Simulation summary

1. Cs₂WClBr₅ (I4mm, tetragonal), point defect Wᵢ⁰, supercell size: 36 atoms: r2SCAN+SOC density of states within about 0.4 eV of the Fermi energy 0.602 states/eV per atom
2. ordered W₀.₅Mo₄.₅Ge₃ (C2, monoclinic), point defect Pb(Mo) (6-fold site), 1 in every 18 substituted: r2SCAN+rVV10+SOC (remark: doubtful: it includes the strain energy of another functional's geometry) substitution energy 4.5 eV
3. MnCo4Ga5 (P4/mmm), (110) surface, 5.9 Å film: hybrid DFT (HSE06) (remark: doubtful) net magnetization 1.0 μ_B/atom
4. La2Ni2SbP (P-6m2), Cu substituting for Ni (next to 3 Sb), 1 in 8: TASK density of states within about 0.4 eV of the Fermi energy 0.484 states/eV per atom
5. wadsleyite (Mg2SiO4) (Imma), Mn substituting for Si, 1 in 8: DFT (r2SCAN) net spin magnetic moment per cell 3 μB, max. atomic spin moment ms 2.435 μB
6. strontium palladium germanide Sr₃Pd₂Ge₄, film, in (110) orientation,, ~8 Å thick, indexed on the ordered crystal's axes: DFT (PBEsol) lattice parameter a 6.317 Å, cell length b 8.836 Å, average distance from each atom to its closest neighbor 2.634 Å, thickness between the outermost atoms 6.376 Å
7. Zr-Fe-Co compound Zr₆FeCo₅ (Cmmm, orthorhombic), (010) facet, 20.0 Å slab: hybrid DFT (HSE06) density of states within about 0.2 eV of the Fermi energy 0.437 states/eV per atom, spin polarisation of the electronic states near the Fermi level 16.49 %, max. atomic spin moment ms 2.236 μB
8. hafnium phosphide Hf₃P (I-4, tetragonal), (100) facet, 10.6 Å slab: DFT (r2SCAN) average distance from each atom to its closest neighbor 2.654 Å, vertical distance between the film's topmost and bottommost nuclei 9.747 Å, separation of the closest pair of atoms 2.549 Å
9. Y-Au-Sn compound Y₂Au₂Sn (P4₂/mnm, tetragonal), (101) facet, 10.7 Å slab: DFT (PBEsol) WF 3.5 eV
10. Mg2PtPd3 (Cmmm), neutral Pt-on-Mg antisite, 36-atom cell, from the pure elements: r2SCAN+D3(BJ)-ATM (remark: doubtful: it includes the strain energy of another functional's geometry) energy of formation 1.2 eV
11. cadmium tin oxide Cd₂SnO₄ (C2/m, monoclinic), (110) facet, 12.5 Å slab: DFT (r2SCAN) ionization potential (IP) 6.6 eV
12. yttrium rhodium silicide YRh₄Si₂ (P4₂/mnm, tetragonal), point defect As(Si), 1 in every 8 substituted: hybrid DFT (HSE06) substitution energy 0.4 eV
13. ordered LaP₀.₂As₀.₈(010) slab (Immm, orthorhombic), 12.2 Å slab: PET-OMat-S (machine-learned potential) E_surf 0.6 J/m²
14. Ni3AuZn2 (P4/mmm), (110) surface, 7.9 Å film: SevenNet-0 (machine-learned potential) E_surf 1.4 J/m²
15. rhodium manganese telluride RhMn₃Te₈ (R-3m, rhombohedral): hybrid DFT (HSE06) (remark: doubtful: it includes the strain energy of another functional's geometry) formation energy per atom -0.4 eV atom⁻¹
16. In₃Al₄P₂As₅ (P1, triclinic), point defect Si(P) (site 2 of 2), 1 in every 4 substituted: DFT (PBEsol) theoretical widest gap in the density of states around EF 0.829 eV, theoretical highest occupied to lowest unoccupied eigenvalue gap 0.000 eV